Simulation summary

According to HSE06, orthorhombic CdGaON (space group No. 29) has a calculated direct band gap of 1.65 eV and a calculated Eg^SOC of 1.64 eV. According to r2SCAN, monoclinic CaInNbO5 (space group No. 15) has a calculated direct band gap of 3.43 eV. At the r2SCAN+rVV10 level, K2AuCl4 (space group P4/mmm) shows an AFM–PM transition temperature TN of 85 K, a MFA critical temperature Tc of 140 K, a Curie-Weiss temperature θCW of -140 K, a magnon bandwidth of 73 meV, a maximum magnon velocity of 55 km s⁻¹ and a magnon velocity (minimum) of 9.6 km s⁻¹. At the r2SCAN+rVV10 level, orthorhombic CsSnI4 (space group No. 63) shows a density of states at the Fermi level of 0.25 per eV per atom. According to r2SCAN, EuAl (space group Pmmn) has a plasma frequency of 1.65 eV, an RMS Fermi velocity of 1.95 ×10⁵ m/s, a ρλ of 40.1 ×10⁻¹⁶ Ω m², a plasma frequency along the direction where it is lowest of 1.47 eV, a largest principal value of ωp of 1.93 eV and an electrical resistivity times electron mean free path (ρ·λ) for transport along the best axis of 26.6 ×10⁻¹⁶ Ω m². According to r2SCAN+rVV10, C5H3NO5 (space group C2/c) has a mh* along b of 1.1 m0 and a hole eff. mass (7° from bc-plane normal) of 3.9 m0. At the r2SCAN level, orthorhombic La2RhSi3 (space group No. 69) shows a La 5d partial density of states at the Fermi level per eV per La atom of 0.35, a La 4f partial density of states at the Fermi level per eV per La atom of 0.033, a Rh 4d partial density of states at the Fermi level per eV per Rh atom of 0.18 and a Si 3p partial density of states at the Fermi level per eV per Si atom of 0.13. At the r2SCAN level, hexagonal MoZn3 (space group No. 194) shows a plasma frequency of 1.85 eV, an RMS Fermi velocity of 3.32 ×10⁵ m/s, a ρλ of 65.1 ×10⁻¹⁶ Ω m², a plasma frequency along the direction where it is lowest of 1.49 eV, a largest principal value of ωp of 2.43 eV and an electrical resistivity times electron mean free path (ρ·λ) for transport along the best axis of 48.0 ×10⁻¹⁶ Ω m². At the r2SCAN level, tetragonal NiPt9Sn2 (space group No. 123) shows a N(EF) with SOC of 0.59 per eV per atom. According to r2SCAN, rhombohedral Ca2Ir3Ge (space group No. 166) has a Vzz(Ca) of -0.90 ×10²¹ V/m², an asymmetry parameter of the electric field gradient at Ca of 0.00, a Ca quadrupolar coupling magnitude of 0.891 MHz, a highest-frequency Ca NQR line of 0.191 MHz, a Vzz(Ge) of -5.18 ×10²¹ V/m² and an asymmetry parameter of the electric field gradient at Ge of 0.00. At the r2SCAN+rVV10 level, orthorhombic HoTe3 (space group No. 63) shows a density of states at the Fermi level of 0.20 per eV per atom. According to r2SCAN, CaLa3Ni8 (space group R3m) has a wavelength of the dip in R(λ) of 570 nm and a R_min at the reflectivity dip of 52 %. At the r2SCAN level, rhombohedral HfAg2Zn9 (space group No. 166) shows a density of states at the Fermi level of 0.30 per eV per atom. At the HSE06 level, triclinic C20H26FNO2 (space group No. 1) shows a calculated band gap Eg of 5.26 eV. According to r2SCAN+rVV10, SrLa4Te6 (space group Cmcm) has a density of states at the Fermi level of 0.36 per eV per atom. According to r2SCAN, orthorhombic CaAg6Ga6 (space group No. 71) has a lightness (L*) of 88, a CIELAB a* of 2, a color parameter b* of 0.00 and a C*ab of 2. At the r2SCAN level, YbAsO4 (space group I41/amd) shows an O quadrupolar coupling magnitude of 7.93 MHz and a highest-frequency O NQR line of 2.37 MHz. At the r2SCAN+rVV10 level, Sr4AuBi2Sb2 (space group C2/m) shows an average volume of strontium atoms by Bader partitioning of 21.9 Å³, an average volume of gold atoms by Bader partitioning of 33.8 Å³, an average volume of bismuth atoms by Bader partitioning of 46.3 Å³ and an average volume of antimony atoms by Bader partitioning of 49.7 Å³. At the r2SCAN+rVV10 level, orthorhombic SbTe (space group No. 44) shows a second-order elastic constant C44 of 2.8 GPa, a second-order elastic constant C55 of 43.4 GPa and a second-order elastic constant C66 of 3.0 GPa. At the r2SCAN level, the 193Ir Mössbauer spectrum of rhombohedral Sr2Rh3Ir (space group No. 166) shows an Ir Mössbauer isomer shift with respect to iridium metal of 1.66 mm/s. At the r2SCAN+rVV10 level, CuTeSe4 (space group P2/c) shows a N(EF) with SOC of 0.43 per eV per atom. At the r2SCAN level, monoclinic La2Ni3Zn2 (space group No. 12) shows a plasma frequency of 3.53 eV, an RMS Fermi velocity of 4.44 ×10⁵ m/s, a ρλ of 18.9 ×10⁻¹⁶ Ω m², a plasma frequency along the direction where it is lowest of 2.44 eV, a largest principal value of ωp of 4.76 eV and an electrical resistivity times electron mean free path (ρ·λ) for transport along the best axis of 11.4 ×10⁻¹⁶ Ω m². According to r2SCAN, orthorhombic YRhIn (space group No. 62) has a wavelength of the dip in R(λ) of 630 nm and a R_min at the reflectivity dip of 50 %. According to r2SCAN+rVV10, orthorhombic KTlAsSe3 (space group No. 59) has a density of states at the Fermi level of 0.077 per eV per atom.